Computed values

| Crystal | Symmetry | Functional | Remark | Result |
|---|---|---|---|---|
| Si4GeC3 | P-43m | HSE12s | - | density of states within about 0.4 eV of the Fermi level 0.100 states/eV per atom; energy of mixing from SiC and SiGe in the F-43m structure 459.2 meV/atom |
| Mo2Ge | P-31m | PBEsol | doubtful: it relaxed to a cell whose proportions differ from the given one's by over 8% | density of states within about 0.4 eV of the Fermi level 0.592 states/eV per atom |
| Bi2AgNi | P-3m1 | PBEsol | - | density of states within about 0.4 eV of the Fermi level 0.423 states/eV per atom; highest zone-centre vibration of the computed cell 177.6 cm⁻¹ |
| Ga4ScLuS8 | C2/m | TM | - | density of states within about 0.4 eV of the Fermi level 0.303 states/eV per atom |
| Ni4Pt4Fe | I4/mmm | BLYP | - | density of states within about 0.4 eV of the Fermi level 1.048 states/eV per atom; spin polarisation near the Fermi level -25.73 %; largest spin moment on one atom 2.925 μB |
| FeCaSrBaO5 | Imm2 | PBEsol+SOC | - | density of states within about 0.4 eV of the Fermi level 0.347 states/eV per atom; largest orbital moment on one atom, in size 0.087 μB |
| Ti3Zn6Si2Ge | C2/m | BEEF-vdW | - | density of states within about 0.4 eV of the Fermi level 0.397 states/eV per atom; energy of mixing from TiZn2Si and TiZn2Ge in the P4/mmm structure 2.535 meV/atom |
| SnAl2GaLa2 | Amm2 | HSE06 | - | density of states within about 0.4 eV of the Fermi level 0.353 states/eV per atom |